Simulation summary

When cubic IrOsHfSc [F-43m, cubic] is calculated with r²SCAN, the electrical resistivity of a square nanowire 8 nm wide at 300 K (r2SCAN) is 47.7 uOhm cm.
When hexagonal BeTiC [P6_3/mmc, hexagonal] is calculated with r²SCAN, the electrical resistivity of a square nanowire 8 nm wide at 300 K (r2SCAN) is 31.4 uOhm cm.
When monoclinic MoPt2O4 [C2/c, monoclinic] is calculated with r²SCAN, the electrical resistivity of a square nanowire 8 nm wide at 300 K (r2SCAN) is 13.5 uOhm cm.
When MoZn3 [Pm-3m] is calculated with r²SCAN, the electrical resistivity of a square nanowire 8 nm wide at 300 K (r2SCAN) is 29.9 uOhm cm.
When hexagonal Ni3GeTe2 [P6_3/mmc, hexagonal] is calculated with r²SCAN, the electrical resistivity of a square nanowire 8 nm wide at 300 K (r2SCAN) is 32.9 uOhm cm.
When orthorhombic AlScGe [Cmcm, orthorhombic] is calculated with r²SCAN, the electrical resistivity of a square nanowire 8 nm wide at 300 K (r2SCAN) is 31.1 uOhm cm.
When orthorhombic Nd2B5C3 [Amm2, orthorhombic] is calculated with r²SCAN, the electrical resistivity of a square nanowire 8 nm wide at 300 K (r2SCAN) is 42.0 uOhm cm.
We ran r²SCAN on cubic Sn4Cu4MgLu3 [P-43m, cubic] and found that its electrical resistivity of a square nanowire 8 nm wide at 300 K (r2SCAN) is 70.8 uOhm cm.
When tetragonal CdAu5Si [P4/mmm, tetragonal] is calculated with r²SCAN, the electrical resistivity of a square nanowire 8 nm wide at 300 K (r2SCAN) is 22.2 uOhm cm.
When rhombohedral Zr4Mg3N7 [R3, rhombohedral] is calculated with r²SCAN, the electrical resistivity of a square nanowire 8 nm wide at 300 K (r2SCAN) is 75.4 uOhm cm.
When tetragonal InPd5As [P4/mmm, tetragonal] is calculated with r²SCAN, the electrical resistivity of a square nanowire 8 nm wide at 300 K (r2SCAN) is 39.8 uOhm cm.
When trigonal Sb5Te4 [P-3m1, trigonal] is calculated with r²SCAN, the electrical resistivity of a square nanowire 8 nm wide at 300 K (r2SCAN) is 108.0 uOhm cm.
When Sc2RhIr [Fm-3m] is calculated with r²SCAN, the electrical resistivity of a square nanowire 8 nm wide at 300 K (r2SCAN) is 28.5 uOhm cm.
When tetragonal Ir2KAs2 [I4/mmm, tetragonal] is calculated with r²SCAN, the electrical resistivity of a square nanowire 8 nm wide at 300 K (r2SCAN) is 44.6 uOhm cm.
We ran r²SCAN on Zr2NH2 [P-3m1] and found that its electrical resistivity of a square nanowire 8 nm wide at 300 K (r2SCAN) is 24.5 uOhm cm.
When CaMg2 [P63/mmc] is calculated with r²SCAN, the electrical resistivity of a square nanowire 8 nm wide at 300 K (r2SCAN) is 27.6 uOhm cm and the ρph(300 K) × density is 21.1 μΩ cm g/cm³.